Simulation summary

EuGe2-type barium disilicide (+0.8% uniaxial strain along [11-20]) was studied in rSCAN, where its density of states within about 0.2 eV of the Fermi energy equals 0.288 states/eV per atom and its mean Fermi speed equals 5.811 10⁵ m/s.

Within r²SCAN, intermetallic Cr3FeAl4 (P4/mmm, no. 123) (remark: not the ground state) is found to have a volume of 14 A^3/atom.

Within PBEsol, the hafnium niobium phosphide HfNb6P4 (P-6m2, no. 187) is found to have an E_form of -0.9 eV per atom.

Within SG4, CaSnTeO6 (P312, no. 149) (+3% uniaxial strain along [1-100]) is found to have a computed smallest valence-to-conduction band gap at the same k-point of 2.857 eV.

intermetallic Co4Pd4Pt5 (I4/m, no. 87) was studied in PET-OMat-S (machine-learned potential), where its c44 equals 104.0 GPa, its Poisson's ratio νH in the Hill approximation equals 0.314, its longitudinal wave velocity of the polycrystalline aggregate equals 4.379 km/s, its transverse elastic wave velocity in the polycrystal equals 2.281 km/s and its ΘD (elastic) equals 313.5 K.

Within PET-MAD-S 1.6 (machine-learned potential), intermetallic V3Zn2 (I4/mmm, no. 139) is found to have a volume of 13 A^3/atom.

Within rVV10, C2H12N12O4 (C2/c, no. 15) (at 4 GPa) is found to have an electron effective mass m* of 9.03 m0.

Within HISS, melilite-type Sr2MnGe2OS6 (spins alternating (100) planes) is found to have a net magnetization of 0.0 μB per atom.

the barium iron lead sulfide Ba2FePbS6 (P4/mmm, no. 123) was studied in HSEsol, where its computed band gap equals 0.0 eV.

Within MACE-MPA-0 (machine-learned potential), intermetallic Y3NiZn2Al3 (P-62m, no. 189) (+1% uniaxial strain along [0001]) is found to have an elastic strain energy of 0.474 meV per atom and a stress along the uniaxial loading direction (positive for tension) of 0.775 GPa.

Zn3SiO2F6 (P-3m1, no. 164) was studied in SCAN+rVV10, where its E_form equals -2.6 eV per atom.

the cadmium tin oxide Cd4SnO5 (I4, no. 79) was studied in vdW-DF-cx, where its computed smallest valence-to-conduction band gap at the same k-point equals 1.766 eV.